With r2SCAN+rVV10, we obtain for a single layer of SnS-type SnTe (energy-minimized from a polar starting model) (remark: not checked against measurements) a shortest Sn-Te distance (Sn with 5 neighbors) of 2.90 Å and a longest Sn-Te distance (Sn with 5 neighbors) of 3.38 Å.